{"formula": "NiMnP2O7", "sg": "No. 5", "xc": "r2SCAN+U and HSE06", "stiffness coefficient c44 [GPa]": 84.9, "stiffness coefficient c55 [GPa]": 73.2, "stiffness coefficient c66 [GPa]": 30.2, "stiffness coefficient c15 [GPa]": 5.5, "stiffness coefficient c25 [GPa]": 25.3, "stiffness coefficient c35 [GPa]": 16.0}
{"formula": "CaLaCrTiO6", "sg": "No. 7", "xc": "r2SCAN+U and HSE06", "stiffness coefficient c11 [GPa]": 329, "stiffness coefficient c12 [GPa]": 136, "stiffness coefficient c13 [GPa]": 130, "stiffness coefficient c22 [GPa]": 304, "stiffness coefficient c23 [GPa]": 111, "stiffness coefficient c33 [GPa]": 335}
{"formula": "AgZn2GaS4", "sg": "No. 121", "xc": "r²SCAN", "stiffness coefficient c11 [GPa]": 99.3, "stiffness coefficient c12 [GPa]": 63.0, "stiffness coefficient c13 [GPa]": 63.4, "stiffness coefficient c33 [GPa]": 95.0, "stiffness coefficient c44 [GPa]": 38.2, "stiffness coefficient c66 [GPa]": 40.6}
{"formula": "ordered MgTe0.5Se0.5", "sg": "No. 8", "xc": "r2SCAN+rVV10 and r2SCAN", "stiffness coefficient c46 [GPa]": 5.1}
{"formula": "KCu2NbSe4", "sg": "No. 40", "xc": "r2SCAN+rVV10 and r2SCAN", "stiffness coefficient c44 [GPa]": 10.0, "stiffness coefficient c55 [GPa]": 10.0, "stiffness coefficient c66 [GPa]": 7.3}
{"formula": "MnP4O12", "sg": "No. 4", "xc": "r2SCAN+U and HSE06", "stiffness coefficient c44 [GPa]": 22.1, "stiffness coefficient c55 [GPa]": 27.6, "stiffness coefficient c66 [GPa]": 35.8, "stiffness coefficient c15 [GPa]": 15.0, "stiffness coefficient c25 [GPa]": -2.7, "stiffness coefficient c35 [GPa]": 11.3}
{"formula": "MgCd2ZnTe4", "sg": "No. 82", "xc": "r2SCAN+rVV10 and r2SCAN", "stiffness coefficient c16 [GPa]": -0.1}
{"formula": "ordered ZnSe0.5S0.5", "sg": "No. 156", "xc": "r²SCAN", "stiffness coefficient c11 [GPa]": 116, "stiffness coefficient c12 [GPa]": 53.1, "stiffness coefficient c13 [GPa]": 40.5, "stiffness coefficient c33 [GPa]": 139, "stiffness coefficient c44 [GPa]": 26.7, "stiffness coefficient c14 [GPa]": -0.8}
{"formula": "FeV3O8", "sg": "No. 8", "xc": "r2SCAN+U and HSE06", "stiffness coefficient c11 [GPa]": 249, "stiffness coefficient c12 [GPa]": 101, "stiffness coefficient c13 [GPa]": 95.6, "stiffness coefficient c22 [GPa]": 310, "stiffness coefficient c23 [GPa]": 97.7, "stiffness coefficient c33 [GPa]": 259}
{"formula": "TlVO2(SO4)·3H2O", "sg": "No. 4", "xc": "r²SCAN", "stiffness coefficient c44 [GPa]": 12.6, "stiffness coefficient c55 [GPa]": 16.5, "stiffness coefficient c66 [GPa]": 15.5, "stiffness coefficient c15 [GPa]": -4.8, "stiffness coefficient c25 [GPa]": -3.2, "stiffness coefficient c35 [GPa]": 3.6}
{"formula": "BaB4O7", "sg": "Pmn21", "xc": "r²SCAN", "stiffness coefficient c44 [GPa]": 114, "stiffness coefficient c55 [GPa]": 142, "stiffness coefficient c66 [GPa]": 146}
{"formula": "La2Ti2O7", "sg": "Cmc21", "xc": "r²SCAN", "stiffness coefficient c11 [GPa]": 324, "stiffness coefficient c12 [GPa]": 95.8, "stiffness coefficient c13 [GPa]": 155, "stiffness coefficient c22 [GPa]": 218, "stiffness coefficient c23 [GPa]": 60.9, "stiffness coefficient c33 [GPa]": 192}